When S trapped at a vacancy of Ni in Ni2Si (Pnma) (the lowest of the inequivalent Ni sites, S next to 8 Ni, one Si atom moved from its own site to a site of Ni, including the vacancy's formation, S taken from S2 gas, removed Ni referred to the pure element) is calculated with r²SCAN+rVV10 on rescaled r²SCAN geometries (remark: not checked against measurements), the solution energy (without zero-point energy) is 2.44 eV and the solution energy (with zero-point energy from r2SCAN) is 2.48 eV.
When a Zn atom (bonded to 3 O and 1 H; to 4 O without the defect; 1.75 Å from the defect) at an O vacancy holding one H (charge -1; as H on metal; the missing O was bonded to 1 In, 2 Ga and 1 Zn; nearest metals Zn at 1.9 Å, Ga at 1.9 Å, In at 2.5 Å, Ga at 2.9 Å and Ga at 3.1 Å) in glassy InGaZnO$_4$ is calculated with LAK on r²SCAN geometries (remark: such values missed their lab check; a learned potential made the glass; it may ionize in a larger cell; metals trap two of the electrons, and in HSE06 such forms are almost never as stable as charge +1; includes a lasting rearrangement of the glass), the quadrupole coupling C_Q of ⁶⁷Zn is 23.6 MHz.
We ran r2SCAN on a Ga atom (bonded to 6 O; 4.00 Å from the defect) at interstitial H (charge -1; as a hydroxyl; nearest metals Ga at 2.4 Å, Ga at 2.6 Å, Zn at 2.7 Å, Ga at 2.8 Å and In at 3.0 Å) in amorphous In-Ga-Zn-O (In:Ga:Zn = 1:4:1) (remark: such values missed their lab check; a learned potential made the glass; it may ionize in a larger cell; metals trap two of the electrons, and in HSE06 such forms are almost never as stable as charge +1) and found that its quadrupole coupling C_Q of ⁷¹Ga is 9.2 MHz and its field-gradient asymmetry η is 0.82.
When a Ga atom (bonded to 4 O at 1.77 to 1.87 Å) in non-crystalline In-Ga oxide of metal composition In:Ga = 1:5 (defect-free, quenched sample 6) is calculated with HSE06 on r²SCAN geometries (remark: such values missed their lab check; a learned potential made the glass), the quadrupole coupling C_Q of ⁷¹Ga is -15.6 MHz.
We ran r²SCAN on HSE06 geometries on a N-for-As substitution adjacent to a S-for-As substitution in zinc-blende GaAs (charge 0, spin 1/2, about Cs symmetry, nucleus: N with 4 Ga at 2.04 to 2.08 Å, part of the defect, 2.08 Å from the atom with the most spin) (remark: this charge is never the stable one; probably depends on the cell's size) and found that its quadrupole coupling eQVzz/h of ¹⁴N is -0.30 MHz and its net spin on the atom (in its Voronoi cell) is 0.092 electrons.
When the reaction AlCpCl2* → AlCpCl* + Cl* on Al/Cu-terminated θ-CuAl2(101) is calculated with harmonic transition-state theory on rev-vdW-DF2 (remark: this method missed its lab check on barriers), the log10 of the forward rate constant in s⁻¹ (200 °C) is 12.1, the log10 of the forward rate constant in s⁻¹ (300 °C) is 12.2, the log10 of the forward rate constant in s⁻¹ (400 °C) is 12.4, the log10 of the backward rate constant in s⁻¹ (300 °C, per site at unit coverages) is 12.1 and the log10 of the reaction probability per collision from the gas (300 °C) is 0.0.
We ran HSE06 on a C-for-O substitution adjacent to a K interstitial in α-quartz SiO$_2$ (No. 154) (charge +1, spin 1, about C1 symmetry, nucleus: K with 6 O at 2.43 to 2.85 Å and 1 C at 2.75 Å, part of the defect, 2.75 Å from the atom with the most spin) (remark: the isotropic part lacks core polarization) and found that its isotropic ³⁹K hyperfine coupling a is 6.38 MHz and its axial ³⁹K hyperfine coupling b (A∥ = a + 2b) is 1.09 MHz.
When a Ca-for-Ga substitution in zinc-blende GaP (No. 216) is calculated with r2SCAN, the unpaired electrons (charge 0) is 1, the unpaired electrons (charge -1) is 0.0 and the local moment on the Ca atom (charge 0, in its PAW sphere) is 0.04 μB.
We ran r²SCAN on r²SCAN+rVV10 geometries on a surface Cl atom (bonded to Ge, and to Mg of the adsorbate; 0.2 Å below the adsorbate-free surface's top heavy atom) beside reacted MgCp2 (turned into C10H10ClMg (with Cl from the slab, on Cl and Si)) on dimerized (100) surface of Si$_{0.5}$Ge$_{0.5}$ with (2×1) periodicity and one chlorine atom adsorbed on each dimer atom (coverage 0.82 per nm²) (remark: one random arrangement of the alloy; other products may be lower) and found that its Bader charge of Cl (ground state) is -0.60 e and its Bader charge of Cl (with the core hole, counting its charge) is 0.00 e.
We ran rev-vdW-DF2 on an ordered monolayer of the thiol C7H8S (R-SH → RS* + ½ H2, R = benzyl) on bare Ta(110) (3.72 molecules per nm², 2 per cell) (remark: not checked against measurements; a ring has leant over, and binds through its carbons) and found that its reaction energy per molecule (from the uncoated surface and the gas, negative if favourable) is -3.51 eV and its reaction energy per area (from the uncoated surface and the gas, negative if favourable) is -13.1 eV/nm².
We ran r²SCAN+rVV10 on rescaled rev-vdW-DF2 geometries on outward C diffusion at the C49-TiSi$_2$(021) surface with Si termination (axes a < c < b, 1.2 C atoms/nm², from its most stable site 2.37 to 4.73 Å deep to that up to 2.37 Å deep) (remark: not checked against measurements; the real surface would probably be partly covered by its own adatoms; a lower route may have been missed; not the effective barrier, as the route passes a lower minimum that would trap the atom) and found that its energy of the saddle point relative to the starting site (without zero-point energy) is 1.93 eV.
When the surface W vacancy on C11b WSi$_2$(112) with Si termination (top atoms shifted to the lowest form found in the cut's own cell) is calculated with PBEsol + transition-state theory with r²SCAN vibrations (remark: the same calculation in r2SCAN missed its lab check on pure metals' adatoms; its lowest form is Si vacancy plus W vacancy plus Si adatom; a lower path may exist; may depend on the cell's size; this form of the face wouldn't be stable in equilibrium; may not be converged with the cell's size; an unusually large prefactor, for which the harmonic approximation is untested), the log10 of the surface mass-transport diffusivity δD in cm³/s at 100 °C (across [11-1], stoichiometric crystal) is -83.2, the log10 of the surface mass-transport diffusivity δD in cm³/s at 300 °C (across [11-1], stoichiometric crystal) is -56.2 and the log10 of the surface mass-transport diffusivity δD in cm³/s at 400 °C (across [11-1], stoichiometric crystal) is -48.8.
When the reaction Ru(cyclo[C(CH2CH2)CHCHCHCH])(EtCp)* → Ru(EtCp)* + cyclo[C(CH2CH2)CHCHCHCH]* on Al/Ru-terminated RuAl(110) is calculated with RPBE//rev-vdW-DF2 (remark: this method puts whole depositions too far uphill; an adsorbate's ring lies on the surface, and has nearly left its metal), the reaction energy (each species adsorbed separately) is -0.80 eV.
We ran PBE0-D3(BJ)/SMD//B3LYP-D4 on the aqueous cleavage of the Si-O bond of Si(OSiH3)2(O⁻)-OSiH3 (a cluster model of SiO2 in an alkali) by water (3 further explicit waters, in pure water, associative path) (remark: this method missed its lab check) and found that its Gibbs energy barrier at 25 °C (largest rise from the reactants or any minimum reached first) is 77.6 kJ/mol and its log10 of the Eyring rate per bond in s⁻¹ (25 °C, in pure water) is -0.8.
When a 2-atom Ru cluster on Si(100)-(2×1), with one Cl on each dimer atom (lowest form found, including any reaction with the surface) is calculated with r²SCAN+rVV10 (remark: this method missed its lab check; an atom lies within the surface; the lowest form lies wholly beneath the top layer; it reacts with the surface, and a lower structure may well be missing), the energy per atom relative to the bulk metal is 1.20 eV.
When an O atom (bonded to 1 Ga and 2 Zn; 3.52 Å from the defect) at interstitial H (charge +1; as a hydroxyl; nearest metals Ga at 2.4 Å, Zn at 2.7 Å, Ga at 2.8 Å, Zn at 2.8 Å and Ga at 3.4 Å) in non-crystalline Ga-Zn oxide of metal composition Ga:Zn = 1:1 is calculated with r2SCAN (remark: such values missed their lab check; a learned potential made the glass; the sign means little, as η is near 1), the quadrupole coupling C_Q of ¹⁷O is 3.83 MHz and the field-gradient asymmetry η is 0.93.
We ran HISS on a Tc-for-Al substitution in w-AlN (net spin 5 μB at charge -1 and 4 μB at charge -2) (remark: such values missed their lab check) and found that its relaxation energy (charge -1, from the geometry of charge -2) is 0.87 eV, its Huang Rhys factor (charge -1, from the geometry of charge -2) is 26, its effective phonon energy (charge -1, along the -1/-2 configuration coordinate) is 28 meV, its relaxation energy (charge -2, from the geometry of charge -1) is 0.68 eV, its Huang Rhys factor (charge -2, from the geometry of charge -1) is 20 and its effective phonon energy (charge -2, along the -1/-2 configuration coordinate) is 26 meV.
We ran PBEsol ΔSCF on r²SCAN+rVV10 geometries on a C atom (in CH3Al; bonded to 3 H and Al) of the adsorbed product of the step O-H* + O-AlMe2* → (O)2AlMe* + CH4 (earlier: AlMe3 monomer binds at O-H and loses Me as CH4) on hydroxylated α-Al$_2$O$_3$(0001) (15.3 bridging OH/nm²) (coverage 0.73 per nm²) (remark: not checked against measurements; the product may have lower forms) and found that its core-level C 1s binding-energy shift (relative to C bonded to 3 H and Al in gaseous AlMe3) is -1.68 eV.
When a Fe-for-Ga substitution adjacent to a Zn-for-Ga substitution in β-Ga$_2$O$_3$ (No. 12) (in its lowest form at each charge) is calculated with r2SCAN (remark: the spin is unsure; the supercell may bias an open shell's anisotropy; not checked against measurements), the slope of the formation energy with tensile biaxial strain in the (001) plane (charge +1, Fermi level at the valence band top) is 42 meV/% and the slope of the formation energy with tensile strain under uniaxial stress along [100] (charge +1, Fermi level at the valence band top) is 22 meV/%.
We ran HSE06 on r²SCAN geometries on an O atom (bonded to 3 Ga; 3.17 Å from the defect) at interstitial H (charge -1; as H on metal; nearest metals Ga at 1.7 Å, Zn at 1.7 Å, Ga at 3.0 Å, Ga at 3.1 Å and Ga at 3.2 Å) in non-crystalline Ga-Zn oxide of metal composition Ga:Zn = 5:1 (remark: such values missed their lab check; a learned potential made the glass; usually not the lowest form at this charge; includes a lasting rearrangement of the glass) and found that its quadrupole coupling C_Q of ¹⁷O is 5.10 MHz.
We ran HSE06 on an Al-for-B substitution adjacent to N on the B site in h-BN (at the measured lattice, charge +2, C1 symmetry) and found that its mean distance from N to 2 N neighbours (for the defect's N) is 1.315 Å.
When a Zn atom (neighbours O at 1.96, 1.96, 1.96 and 2.03 Å; nearest metal In at 3.07 Å; 2.4 Å from the defect) at interstitial H (charge +1; as a hydroxyl; nearest metals Zn at 2.4 Å, In at 2.6 Å, In at 2.7 Å, In at 2.8 Å and Zn at 2.8 Å) in non-crystalline In-Zn oxide of metal composition In:Zn = 5:1 is calculated with HSE06 on r²SCAN geometries (remark: such values missed their lab check; a learned potential made the glass), the quadrupole coupling C_Q of ⁶⁷Zn is 17.5 MHz and the field-gradient asymmetry η is 0.22.
When a W-for-Zr substitution in monoclinic ZrO$_2$ (No. 14) (charge +1, spin 1/2, about C1 symmetry, nucleus: Zr with 7 O at 2.04 to 2.27 Å, 3.33 Å from the atom with the most spin) is calculated with PBEsol on HSE06 geometries, the net spin on the atom (in its Voronoi cell) is 0.002 electrons.
We ran RPBE on r²SCAN geometries on V on Al's site in Ru2Al3 (I4/mmm) (the lowest of the inequivalent sites) (remark: not checked against measurements) and found that its solution energy (against bulk V and bulk Al) is 0.44 eV.